Calculated properties

crystal, symmetry, system, functional, remark, result
XeF2 adsorbed on Si(111)-(1×1)-H with monolayer H termination of the top Si atoms, -, "molecular adsorbate, areal density 0.87 nm⁻²", r²SCAN+rVV10, "at best metastable, as a reacted form is lower in r2SCAN+rVV10", deformation energy of the surface 0.01 eV; deformation energy of the adsorbate 0.00 eV; interaction energy of the deformed adsorbate and surface -0.22 eV; nonlocal dispersion term of the adsorption energy -0.15 eV; zero-point energy change on adsorption 0.01 eV; highest harmonic wavenumber of the adsorbate 538 cm-1
H_i in a-InGaZnO4, -, "sample #7, 168 atoms", HSE06 (relaxed in HSE06), "a learned potential made the glass; the activation energy is too high, to judge by measurements", long-range migration barrier from the deepest site (charge +1) 1.23 eV
"a-SiC:H (42 at.% H, Si40C44H60)", -, "reaction Si-Si + H2 → Si-H + H-Si of one molecule with one Si-Si bond, representative site, bond length 2.41 Å, first shell of attacked Si: 3 C + 1 Si, first shell of leaving Si: 3 C + 1 Si at 100°, 104°, 118° to the bond", PBE0-D3(BJ) on r²SCAN+rVV10 geometries, the glass is a bond-switching model, calculated gap of the cell at Γ (before the molecule comes) 4.57 eV; calculated gap of the cell at Γ (in the product) 4.61 eV
two-atom system of uncharged N and As in free space, -, "ΔE = E_pair − ΣE_atom, lowest electronic state identified", scalar-relativistic ωB97M-V, not checked against measurements, interaction energy (0.9 Å apart) 58.40 eV; interaction energy (1 Å apart) 31.86 eV; interaction energy (1.1 Å apart) 15.34 eV; interaction energy (1.2 Å apart) 5.454 eV; interaction energy (1.3 Å apart) -0.181 eV; interaction energy (1.4 Å apart) -3.143 eV
the aqueous cleavage of the Si-H bond of SiH(SiH3)2-H (a cluster model of silicon) by F⁻, -, "1 further explicit water, etchant at 1 mol/L, associative path", r²SCAN-D4/SMD//B3LYP-D4, "this method missed its lab check; the change with temperature is unreliable; with so few waters the separated reactants lie too high, so the etchant seems too reactive", "log10 of the Eyring rate per bond in s⁻¹ (80 °C, 1 mol/L of etchant) 2.2"
w-AlN:Y with Y at 16.7% of cation sites, -, "uniform switching path through layered-hexagonal, (0001) film, ε_biax = -3%, one quasirandom Al40Y8N48 cell", r²SCAN+rVV10, not checked against measurements, "switching barrier 574.8 meV per formula unit; energy of the reversed state relative to the start, with the dopants left in place 8.1 meV per formula unit"
"polar orthorhombic (Pca2_1) Hf0.5Zr0.5O2, V on 12.5% of cation sites, compensating cation vacancies on 3.12% of cation sites", -, "stress-free, Zr14Hf13V4O64 SQS supercell, one configuration", r²SCAN+rVV10, not checked against measurements, mean optical permittivity 5.15
low quartz (O2Si), -, "nearest-neighbor N(O)–Sn(Si) pair, charge 0, spin 1/2, about C1 symmetry, nucleus: N with 1 Si at 1.71 Å and 1 Sn at 1.99 Å, part of the defect and with the most spin", DFT-HSE06, -, principal ¹⁴N hyperfine value (smallest in size) -17.5 MHz; principal ¹⁴N hyperfine value (middle in size) -19.2 MHz; principal ¹⁴N hyperfine value (largest in size) 103 MHz; core-polarization part of the isotropic ¹⁴N hyperfine coupling -40.8 MHz
conversion of the ring species cyclo[C(CC)CCC(CH2)CHCH]* to cyclo[C(CC)CCC(CH)CHCH]* with release of H* onto Ru(10-15), -, -, RPBE//rev-vdW-DF2, not checked against measurements, reaction energy (each species adsorbed separately) 0.41 eV
monoclinic HfO2, P21/c, "Li on Hf's site, net spin 2 μB at charge +1 and 1 μB at charge 0", DFT-r2SCAN, the same atoms are lower as another defect; one charge would lose its carrier to a band, mass-weighted displacement ΔQ between the charge states (+1/0) 2.40 amu^½ Å; largest displacement of an atom between the charge states (+1/0) 0.28 Å
Σ3 (7 7 -11)/(-5 -5 13)[1-10] asymmetric tilt grain boundary in fcc Rh, -, -, DFT-r2SCAN, -, shortest Rh-Rh distance 2.56 Å
wurtzite AlN with 8.33% Zn and 8.33% Si on the cation sublattice, -, "(0001) thin film under +3% biaxial strain, one quasirandom Al40Zn4Si4N48 supercell", r²SCAN+rVV10, not checked against measurements, static permittivity perpendicular to c (at fixed strain) 8.81; static permittivity along c (at fixed strain) 10.18
SiBr3* on Mo(111), -, -, RPBE//rev-vdW-DF2, the same calculation in rev-vdW-DF2 missed its lab check, "formation energy (against HBr(g), SiH4(g) and H2(g)) -4.02 eV"
wurtzite ZnO, P63mc, "Sb on Zn's site, charge +3, no free-carrier scattering, 1e20 defects/cm³, averaged over directions", HSE06 (partly with r²SCAN force constants) + T-matrix and Boltzmann transport, the same calculation in r2SCAN missed its lab check on dopants that give free carriers; the defect's scattering is probably a little low; the change in the bonds probably reaches beyond the atoms calculated, lattice thermal conductivity at 300 K (with only the defect's force-constant change) 29.6 W/(m K)
interstitially incorporated Rh in amorphous HfSiO4, -, "in charge state +2, E_F = (E_VBM + E_CBM)/2, averaged over the most favourable site per cell", r²SCAN+rVV10 on r²SCAN geometries, not checked against measurements; a learned potential made the glass, solution energy (against bulk Rh) 2.76 eV; solution energy (against a free Rh atom) -3.02 eV
amorphous In2O3, -, "O atom (neighbours In at 2.08 Å (which has 5 O), In at 2.18 Å (6 O), In at 2.20 Å (5 O)), defect-free, quenched sample 1, 1 eV broadening, energy scale calibrated to ZnO's measured peak", r²SCAN with a full core hole, such values missed their lab check; a learned potential made the glass, onset of the O K-edge absorption (where the cross-section reaches 0.25 Mb) 531.30 eV; centroid of the O K-edge absorption (over 528 to 548 eV) 538.12 eV; peak energy of the O K-edge absorption (1st of 2 peaks) 533.1 eV; peak energy of the O K-edge absorption (2nd of 2 peaks) 538.5 eV
second intermediate in the aqueous oxidation of the In-As bond of In(OH)2(H2O)-AsH2 (a cluster model of InAs) by H2O2 with H3O⁺, -, "3 further explicit waters, etchant at 1 mol/L, its parts already together, multistep oxidation; at this point: with the bond whole and no new group other than water on the metal after the oxidant has split", ωB97M-V/SMD//B3LYP-D4, -, In-As Wiberg bond order (bond to the leaving group) 0.60; intrinsic atomic orbital charge on the central In 1.45 e; intrinsic atomic orbital charge on the leaving As 0.79 e
"fluorinated monoclinic ZrO2(-111), with 18.0 F per nm²", -, "reaction Zr(HCOO)3* + F* + HCOOH(g) → Zr(HCOO)4* + HF(g) at a top Zr atom (originally bonded to already come out onto the surface, 6.4 Å from its site, and has 6 F), in a rebuilt form of the surface, 1.33 nm² cell", ωB97M-V//r²SCAN+rVV10, "not checked against measurements; includes a rearrangement of the surface; the surface has many rebuilt forms, and lower ones may exist; the surface is metastable, as it has a lower form", reaction energy of the ligand's uptake 0.00 eV
TiCl4 on an otherwise clean W(110) surface, -, "coverage 0.88 per nm², reacted: split into TiCl2 (on W) and 2 × Cl (on W), 2 Ti-Cl bonds opened", vdW-DF2, the same calculation in r2SCAN+rVV10 missed its lab check; other products may be lower, reactive adsorption energy from the gas (negative if exothermic) -2.36 eV
"initially bare Si0.5Ge0.5(100), with buckled dimers (p(2×2)), after adsorbing 6.5 F per nm²", -, "removal of one surface atom as SiF3(g), lateral cell area of 1.23 nm²", HSE06//r²SCAN+rVV10, "not checked against measurements; a rebuilt layer, which a real surface needn't reach; an upper bound; one random arrangement of the alloy", "removal energy (at the easiest site found, with any ligands taken from the surface) 2.82 eV"
β-Si3N4(0001) with 6.0 NH2 and 6.0 NH per nm², -, "C atom (in C6H15O3Si; bonded to 3 H and C; one of 3 alike) of the adsorbed product of the step N-H* + Si(OEt)4 → N-Si(OEt)3* + EtOH, coverage 0.67 per nm²", r²SCAN ΔSCF on r²SCAN+rVV10 geometries, "its lab check passed, but had no case like this; the product may have lower forms", "core-level C 1s binding energy (from the vacuum level of the adsorbate-free surface, calibrated to one measured line) 289.33 eV"
CH3NC(CH3)NCH2(ads) on RuAl(100) with Al termination, -, -, rev-vdW-DF2, -, zero-point energy change on adsorption 0.07 eV; net Bader charge on the adsorbate -1.69 e; work function change on adsorption (one adsorbate per 1.07 nm²) -0.26 eV; highest harmonic wavenumber of the adsorbate 3060 cm-1
Ni2Al3, P-3m1, Al on Ni's site, r²SCAN + dilute-defect thermodynamics, not checked against measurements, effective (Arrhenius) formation energy at 300 °C (stoichiometric crystal) 0.56 eV; effective (Arrhenius) formation energy at 300 °C (0.2 at.% excess Al) 0.00 eV; effective (Arrhenius) formation energy at 300 °C (0.2 at.% excess Ni) 1.51 eV
Si2ON2, Cmc21, As on O's site, DFT-r2SCAN, -, "distance from the As atom to its nearest neighbour, Si (charge -1) 2.20 Å; displacement of the As atom from the lattice site (charge -1) 1.02 Å"
amorphous TiO2, -, "reaction Ti-O + H2O → Ti-OH + H-O of one molecule with one Ti-O bond, at one 1.92 Å bond picked as typical, with the attacked Ti bonded to 6 O, and the leaving O to 3 Ti at angles of 97° and 155° to the bond", rev-vdW-DF2 on r²SCAN+rVV10 geometries, not checked against measurements; a learned potential made the glass; other bonds change too; the search is unsure in glasses with a metal, energy of the molecule beside the bond before it reacts (relative to the free gas and the empty glass) 0.48 eV
gas-phase dissociative electron attachment e⁻ + AlMeI2 → AlI2⁻ + CH3, -, -, CCSD(T)//ωB97X-D3(BJ), not checked against measurements, thermochemical threshold energy at 0 K 0.76 eV
isolated Na atom on a suspended pristine 1T-PtS2 monolayer, -, activated state for permeation through the membrane, r²SCAN+rVV10, -, deformation energy of the sheet 5.65 eV
"beryllium-doped Hf0.5Zr0.5O2 in the polar Pca2_1 phase, Be on 3.12% of cation sites with compensating V_O on 1.56% of O sites", -, "stress-free, Zr16Hf15BeO63 SQS supercell, one configuration", DFT-PBEsol, not checked against measurements, lattice constant a 5.237 Å; lattice constant b 5.033 Å; lattice constant c 5.073 Å
Te on Se's site in free-standing monolayer 1T-SnSe2, -, -, rev-vdW-DF2, "a lower bound, as the guest's own compounds aren't counted; not checked against measurements", "formation energy when neutral (Sn-rich, with Te from solid Te) 0.08 eV; formation energy when neutral (Se-rich, with Te from solid Te) 0.48 eV"
Ir(100) slab with a single Ti-for-Ir substitution at 1.8 Å depth, -, -, rev-vdW-DF2, "the real surface reconstructs, unlike this one", height of Ti above the clean surface's top atoms -1.77 Å; displacement of Ti from the lattice site 0.06 Å; distance from Ti to the nearest Ir 2.60 Å; Bader charge of Ti 1.45 e; largest displacement of a host atom 0.03 Å
4H-CSi, "P63mc, #186", "nearest-neighbor P(Si)–H(i) pair, 4H polytype, charge +1, spin 1/2, on the hexagonal site of Si, about C3v symmetry, nucleus: C with 4 Si at 1.87 to 1.90 Å, 3.55 Å from the atom with the most spin, mean of 3 alike", DD-PBE0 on HSE06 geometries, this charge is never the stable one, isotropic ¹³C hyperfine coupling a 4.66 MHz; axial ¹³C hyperfine coupling b (A∥ = a + 2b) 0.24 MHz; net spin on the atom (in its Voronoi cell) 0.001 electrons
Si DB backed by three Si atoms near the Si(001)/Si2N2O interface, -, "1.0 Å into the Si from interface 2, total charge 0, reaction: Si• + H2 → Si-H + H", r²SCAN+rVV10, "one path at one site in one model; the released atom ends up bonded, not free; an end point may not be fully relaxed; the path dips below its end; the same calculation in HSE06 missed its lab check", reverse barrier 0.85 eV; reaction energy (final less initial state) -0.06 eV